DFT results

* amorphous gallium zinc oxide with an atomic Ga:Zn ratio of 5:1, O atom (neighbours Ga at 1.78 Å (which has 4 O), Ga at 1.79 Å (5 O); 2.93 Å from the defect) at an O vacancy (charge 0; the missing O was bonded to 3 Ga; nearest metals Ga at 1.4 Å, Ga at 1.5 Å, Ga at 2.1 Å, Ga at 3.2 Å and Ga at 3.3 Å): r2SCAN with a full core hole (remark: such values missed their lab check; a learned potential made the glass) chemical shift of the O K absorption edge onset vs. the same atom with the defect absent -1.50 eV, E_centroid(with defect) − E_centroid(without defect) for the same atom's O K-edge absorption -0.19 eV
* amorphous Ga2O3, hydroxyl's O at interstitial H (charge +1): LAK with a full core hole on r2SCAN geometries (remark: such values missed their lab check; a learned potential made the glass; some sites include a lasting rearrangement of the glass) ΔE_onset at the O K absorption edge (same atom, with defect minus without), mean over 31 sites 1.74 eV, chemical shift of the O K absorption edge onset relative to the same atom with no defect (bottom of the range over 31 sites) 0.82 eV, ΔE_onset (O K-edge XAS, same atom with defect minus without, max over 31 sites) 2.92 eV, standard deviation (1σ) of the O K-edge absorption onset shift over 31 sites 0.54 eV, O K-edge XANES onset-energy shift relative to the defect-free host at the same atom, averaged over the 26 sites coordinated by 2 Ga 1.77 eV, O K-edge XANES onset-energy shift relative to the defect-free host at the same atom, averaged over the 5 sites coordinated by 3 Ga 1.58 eV
* amorphous In-Zn oxide (In:Zn = 2:1), O atom (neighbours Zn at 1.99 Å (which has 4 O), In at 2.09 Å (6 O), In at 2.11 Å (4 O), In at 2.22 Å (6 O); 3.51 Å from the defect) at an O vacancy (charge 0; the missing O was bonded to 3 In; nearest metals In at 1.7 Å, In at 2.1 Å, In at 3.4 Å, In at 3.6 Å and In at 3.8 Å): r2SCAN with a full core hole (remark: such values missed their lab check; a learned potential made the glass; it may ionize in a larger cell) chemical shift of the O K absorption edge onset vs. the same atom with the defect absent 0.17 eV, E_centroid(with defect) − E_centroid(without defect) for the same atom's O K-edge absorption -0.09 eV
* amorphous oxide with a metal composition of In:Ga:Zn = 2:1:3, O atom (neighbours Ga at 1.87 Å (which has 4 O), Ga at 1.92 Å (4 O), Zn at 2.00 Å (4 O); 1.8 Å from the defect) at an O vacancy (charge +2; the missing O was bonded to 1 In, 1 Ga and 2 Zn; nearest metals Zn at 2.2 Å, Ga at 2.3 Å, Zn at 2.4 Å, In at 2.6 Å and Zn at 3.4 Å): r2SCAN with a full core hole (remark: such values missed their lab check; a learned potential made the glass) chemical shift of the O K absorption edge onset vs. the same atom with the defect absent -0.12 eV, E_centroid(with defect) − E_centroid(without defect) for the same atom's O K-edge absorption -0.44 eV
* amorphous indium zinc oxide with an atomic In:Zn ratio of 1:5, O atom (of a hydroxyl; neighbours Zn at 2.01 Å (which has 4 O), Zn at 2.14 Å (4 O), In at 2.49 Å (6 O); H at 0.976 Å; 0.98 Å from the defect) at interstitial H (charge +1; as a hydroxyl; nearest metals Zn at 2.4 Å, Zn at 2.4 Å, Zn at 2.6 Å, Zn at 2.6 Å and In at 2.7 Å): r2SCAN with a full core hole (remark: such values missed their lab check; a learned potential made the glass) chemical shift of the O K absorption edge onset vs. the same atom with the defect absent 1.84 eV, E_centroid(with defect) − E_centroid(without defect) for the same atom's O K-edge absorption 0.84 eV
* amorphous gallium zinc oxide with an atomic Ga:Zn ratio of 2:1, O atom (neighbours Ga at 1.89 Å (which has 4 O), Ga at 1.91 Å (5 O), Ga at 1.98 Å (5 O), Zn at 2.12 Å (4 O); 3.74 Å from the defect) at an O vacancy (charge +2; the missing O was bonded to 2 Ga and 1 Zn; nearest metals Zn at 2.2 Å, Ga at 2.9 Å, Ga at 3.4 Å, Ga at 3.4 Å and Zn at 3.4 Å): r2SCAN with half a core hole (remark: such values missed their lab check; a learned potential made the glass; includes a lasting rearrangement of the glass) chemical shift of the O K absorption edge onset vs. the same atom with the defect absent -0.45 eV, E_centroid(with defect) − E_centroid(without defect) for the same atom's O K-edge absorption 0.53 eV
* amorphous InGaZnO4 of low density (5.53 g/cm³), O atom (of a hydroxyl; neighbours Ga at 1.94 Å (which has 4 O), Zn at 2.08 Å (4 O), Zn at 2.11 Å (4 O); H at 0.986 Å; 0.99 Å from the defect) at interstitial H (charge +1; as a hydroxyl; nearest metals Zn at 2.5 Å, Ga at 2.5 Å, Zn at 2.5 Å, Ga at 2.7 Å and Zn at 3.0 Å): LAK with a full core hole on r2SCAN geometries (remark: such values missed their lab check; a learned potential made the glass) chemical shift of the O K absorption edge onset vs. the same atom with the defect absent 2.33 eV, E_centroid(with defect) − E_centroid(without defect) for the same atom's O K-edge absorption 0.91 eV
* amorphous In-Ga-Zn oxide (In:Ga:Zn = 3:1:2), O atom (of a hydroxyl; neighbours In at 2.25 Å (which has 5 O), In at 2.27 Å (5 O), In at 2.51 Å (7 O); H at 0.979 Å; 0.98 Å from the defect) at interstitial H (charge +1; as a hydroxyl; nearest metals Zn at 2.5 Å, In at 2.5 Å, In at 2.8 Å, In at 2.9 Å and Ga at 2.9 Å): r2SCAN with half a core hole (remark: such values missed their lab check; a learned potential made the glass) chemical shift of the O K absorption edge onset vs. the same atom with the defect absent 2.01 eV, E_centroid(with defect) − E_centroid(without defect) for the same atom's O K-edge absorption 1.15 eV
* amorphous indium zinc oxide with an atomic In:Zn ratio of 1:1, O atom (neighbours Zn at 1.94 Å (which has 4 O), Zn at 2.04 Å (4 O), In at 2.17 Å (6 O), In at 2.45 Å (4 O); 3.85 Å from the defect) at an O vacancy (charge 0; the missing O was bonded to 1 In and 2 Zn; nearest metals Zn at 1.7 Å, In at 1.8 Å, Zn at 2.3 Å, Zn at 3.4 Å and Zn at 3.5 Å): r2SCAN with a full core hole (remark: such values missed their lab check; a learned potential made the glass; the structure isn't a minimum in HSE06) chemical shift of the O K absorption edge onset vs. the same atom with the defect absent -0.06 eV, E_centroid(with defect) − E_centroid(without defect) for the same atom's O K-edge absorption 0.05 eV
* amorphous oxide with a metal composition of In:Ga:Zn = 1:1:2, O atom (neighbours Ga at 1.93 Å (which has 3 O), Zn at 1.96 Å (4 O), In at 2.13 Å (5 O), Zn at 2.25 Å (5 O); 3.06 Å from the defect) at an O vacancy (charge 0; the missing O was bonded to 2 Ga and 1 Zn; nearest metals Ga at 1.5 Å, Ga at 1.7 Å, Zn at 2.0 Å, Zn at 3.5 Å and Ga at 3.6 Å): r2SCAN with a full core hole (remark: such values missed their lab check; a learned potential made the glass) chemical shift of the O K absorption edge onset vs. the same atom with the defect absent -0.59 eV, E_centroid(with defect) − E_centroid(without defect) for the same atom's O K-edge absorption 0.09 eV
* amorphous In-Ga-Zn oxide (In:Ga:Zn = 4:1:1), O atom (neighbours In at 2.18 Å (which has 5 O), In at 2.26 Å (5 O), In at 2.31 Å (6 O), In at 2.35 Å (5 O); 2.15 Å from the defect) at an O vacancy (charge +2; the missing O was bonded to 2 In and 1 Zn; nearest metals Zn at 1.9 Å, In at 1.9 Å, In at 2.3 Å, In at 3.1 Å and In at 3.2 Å): r2SCAN with half a core hole (remark: such values missed their lab check; a learned potential made the glass) chemical shift of the O K absorption edge onset vs. the same atom with the defect absent 0.01 eV, E_centroid(with defect) − E_centroid(without defect) for the same atom's O K-edge absorption -0.38 eV
* amorphous indium zinc oxide with an atomic In:Zn ratio of 5:1, O atom (neighbours Zn at 1.97 Å (which has 4 O), In at 2.10 Å (5 O), Zn at 2.10 Å (4 O), In at 2.33 Å (6 O); 1.61 Å from the defect) at an O vacancy (charge +2; the missing O was bonded to 1 In and 2 Zn; nearest metals Zn at 2.0 Å, Zn at 2.1 Å, In at 2.3 Å, Zn at 3.2 Å and In at 3.6 Å): LAK with a full core hole on r2SCAN geometries (remark: such values missed their lab check; a learned potential made the glass) chemical shift of the O K absorption edge onset vs. the same atom with the defect absent 0.01 eV, E_centroid(with defect) − E_centroid(without defect) for the same atom's O K-edge absorption 0.75 eV
* amorphous indium gallium oxide with an atomic In:Ga ratio of 1:5, O atom (neighbours Ga at 1.84 Å (which has 4 O), Ga at 1.89 Å (4 O), In at 2.20 Å (5 O); 2.44 Å from the defect) at an O vacancy (charge +2; the missing O was bonded to 3 Ga; nearest metals Ga at 2.1 Å, Ga at 2.6 Å, Ga at 2.7 Å, Ga at 3.1 Å and Ga at 3.4 Å): r2SCAN with half a core hole (remark: such values missed their lab check; a learned potential made the glass; includes a lasting rearrangement of the glass) chemical shift of the O K absorption edge onset vs. the same atom with the defect absent 0.48 eV, E_centroid(with defect) − E_centroid(without defect) for the same atom's O K-edge absorption -0.37 eV
* amorphous oxide with a metal composition of In:Ga:Zn = 1:1:4, O atom (of a hydroxyl; neighbours Zn at 1.97 Å (which has 4 O), Zn at 2.08 Å (5 O), Zn at 2.21 Å (5 O); H at 0.976 Å; 0.98 Å from the defect) at interstitial H (charge +1; as a hydroxyl; nearest metals Zn at 2.4 Å, Zn at 2.5 Å, Zn at 2.5 Å, Zn at 2.7 Å and In at 3.2 Å): r2SCAN with a full core hole (remark: such values missed their lab check; a learned potential made the glass) chemical shift of the O K absorption edge onset vs. the same atom with the defect absent 1.62 eV, E_centroid(with defect) − E_centroid(without defect) for the same atom's O K-edge absorption 0.72 eV
* amorphous oxide with a metal composition of In:Ga:Zn = 5:1:6, O atom (of a hydroxyl; neighbours In at 2.24 Å (which has 6 O), In at 2.28 Å (6 O), In at 2.34 Å (6 O); H at 0.996 Å; 1.0 Å from the defect) at interstitial H (charge +1; as a hydroxyl; nearest metals Zn at 2.4 Å, In at 2.5 Å, In at 2.6 Å, In at 2.7 Å and In at 3.0 Å): r2SCAN with a full core hole (remark: such values missed their lab check; a learned potential made the glass; the structure isn't a minimum in HSE06) chemical shift of the O K absorption edge onset vs. the same atom with the defect absent 1.82 eV, E_centroid(with defect) − E_centroid(without defect) for the same atom's O K-edge absorption 1.21 eV
* amorphous gallium zinc oxide with an atomic Ga:Zn ratio of 1:2, O atom (neighbours Zn at 1.88 Å (which has 4 O), Zn at 1.89 Å (3 O), Zn at 1.91 Å (4 O); 3.21 Å from the defect) at an O vacancy (charge 0; the missing O was bonded to 1 Ga and 3 Zn; nearest metals Zn at 1.6 Å, Zn at 1.7 Å, Ga at 1.8 Å, Zn at 2.3 Å and Zn at 3.5 Å): LAK with a full core hole on r2SCAN geometries (remark: such values missed their lab check; a learned potential made the glass) chemical shift of the O K absorption edge onset vs. the same atom with the defect absent -0.13 eV, E_centroid(with defect) − E_centroid(without defect) for the same atom's O K-edge absorption 0.17 eV
* amorphous oxide with a metal composition of In:Ga:Zn = 2:1:2, O atom (neighbours Ga at 1.84 Å (which has 4 O), Zn at 1.87 Å (3 O), Zn at 1.91 Å (4 O); 3.33 Å from the defect) at an O vacancy (charge 0; the missing O was bonded to 2 In and 1 Zn; nearest metals In at 1.9 Å, Zn at 2.3 Å, Zn at 2.6 Å, In at 2.7 Å and Zn at 3.2 Å): LAK with a full core hole on r2SCAN geometries (remark: such values missed their lab check; a learned potential made the glass; it may ionize in a larger cell) chemical shift of the O K absorption edge onset vs. the same atom with the defect absent 0.01 eV, E_centroid(with defect) − E_centroid(without defect) for the same atom's O K-edge absorption 0.32 eV
* amorphous indium gallium oxide with an atomic In:Ga ratio of 3:1, O atom (of a hydroxyl; neighbours Ga at 2.05 Å (which has 5 O), In at 2.20 Å (6 O), In at 2.47 Å (5 O); H at 1.000 Å; 1.0 Å from the defect) at interstitial H (charge +1; as a hydroxyl; nearest metals Ga at 2.4 Å, In at 2.6 Å, In at 2.7 Å, In at 2.9 Å and In at 3.1 Å): r2SCAN with half a core hole (remark: such values missed their lab check; a learned potential made the glass) chemical shift of the O K absorption edge onset vs. the same atom with the defect absent 1.65 eV, E_centroid(with defect) − E_centroid(without defect) for the same atom's O K-edge absorption 1.23 eV
* amorphous In-Ga-Zn oxide (In:Ga:Zn = 1:2:1), O atom (neighbours Zn at 1.94 Å (which has 4 O), Ga at 1.98 Å (5 O), Zn at 2.08 Å (4 O), Ga at 2.15 Å (5 O); 2.52 Å from the defect) at an O vacancy (charge +2; the missing O was bonded to 1 In and 2 Zn; nearest metals Zn at 2.0 Å, In at 2.0 Å, Zn at 2.1 Å, Ga at 3.5 Å and In at 3.7 Å): r2SCAN with a full core hole (remark: such values missed their lab check; a learned potential made the glass; includes a lasting rearrangement of the glass) chemical shift of the O K absorption edge onset vs. the same atom with the defect absent -0.43 eV, E_centroid(with defect) − E_centroid(without defect) for the same atom's O K-edge absorption -0.04 eV
* amorphous indium zinc oxide with an atomic In:Zn ratio of 1:2, O atom (neighbours Zn at 1.93 Å (which has 4 O), Zn at 1.97 Å (4 O), Zn at 1.97 Å (4 O), In at 2.20 Å (5 O); 2.74 Å from the defect) at an O vacancy (charge 0; the missing O was bonded to 2 In and 2 Zn; nearest metals Zn at 1.7 Å, In at 2.1 Å, In at 2.1 Å, Zn at 2.7 Å and Zn at 3.3 Å): r2SCAN with half a core hole (remark: such values missed their lab check; a learned potential made the glass; it may ionize in a larger cell) chemical shift of the O K absorption edge onset vs. the same atom with the defect absent -0.72 eV, E_centroid(with defect) − E_centroid(without defect) for the same atom's O K-edge absorption -0.35 eV
* amorphous oxide with a metal composition of In:Ga:Zn = 2:3:1, O atom (neighbours Ga at 1.88 Å (which has 4 O), Zn at 1.94 Å (4 O), In at 2.33 Å (5 O); 1.53 Å from the defect) at an O vacancy (charge +2; the missing O was bonded to 2 In, 1 Ga and 1 Zn; nearest metals Ga at 1.7 Å, Zn at 2.1 Å, In at 2.4 Å, In at 2.5 Å and In at 3.5 Å): LAK with a full core hole on r2SCAN geometries (remark: such values missed their lab check; a learned potential made the glass; includes a lasting rearrangement of the glass) chemical shift of the O K absorption edge onset vs. the same atom with the defect absent 0.04 eV, E_centroid(with defect) − E_centroid(without defect) for the same atom's O K-edge absorption -1.11 eV
* amorphous oxide with a metal composition of In:Ga:Zn = 3:2:1, O atom (of those within 4 Å) whose 1s level changes most at an O vacancy (charge 0): LAK with a full core hole on r2SCAN geometries (remark: such values missed their lab check; a learned potential made the glass; some sites may ionize in a larger cell; some sites aren't minima in HSE06; some sites include a lasting rearrangement of the glass) ΔE_onset at the O K absorption edge (same atom, with defect minus without), mean over the 7 sites with 2 In + 1 Ga coordination -0.25 eV, O K-edge XANES onset-energy shift relative to the defect-free host at the same atom, averaged over the 3 sites coordinated by 3 In -0.58 eV, O K-edge XANES onset-energy shift relative to the defect-free host at the same atom, averaged over the 7 sites coordinated by 1 In, 1 Ga and 1 Zn -0.19 eV, change in centroid energy of an atom's O K-edge absorption on introducing the defect, average of 32 sites 0.00 eV, shift in the center of gravity of the O K-edge absorption spectrum relative to the same atom in the defect-free structure, lowest value among 32 sites -0.39 eV, O K-edge absorption centroid shift relative to the same atom without the defect, maximum over 32 sites 0.90 eV
* amorphous oxide with a metal composition of In:Ga:Zn = 3:1:1, O atom (of a hydroxyl; neighbours In at 2.18 Å (which has 6 O), In at 2.23 Å (5 O), In at 2.32 Å (5 O); H at 0.998 Å; 1.0 Å from the defect) at interstitial H (charge +1; as a hydroxyl; nearest metals In at 2.6 Å, Ga at 2.7 Å, In at 2.7 Å, In at 2.9 Å and In at 3.0 Å): r2SCAN with half a core hole (remark: such values missed their lab check; a learned potential made the glass) chemical shift of the O K absorption edge onset vs. the same atom with the defect absent 1.99 eV, E_centroid(with defect) − E_centroid(without defect) for the same atom's O K-edge absorption 1.41 eV
* amorphous indium zinc oxide with an atomic In:Zn ratio of 1:3, O atom (neighbours Zn at 1.89 Å (which has 3 O), Zn at 1.95 Å (4 O), Zn at 1.97 Å (5 O), In at 2.14 Å (5 O); 2.17 Å from the defect) at an O vacancy (charge 0; the missing O was bonded to 1 In and 3 Zn; nearest metals In at 1.7 Å, Zn at 1.8 Å, Zn at 2.1 Å, Zn at 2.5 Å and In at 3.3 Å): r2SCAN with a full core hole (remark: such values missed their lab check; a learned potential made the glass; it may ionize in a larger cell) chemical shift of the O K absorption edge onset vs. the same atom with the defect absent 0.19 eV, E_centroid(with defect) − E_centroid(without defect) for the same atom's O K-edge absorption 0.13 eV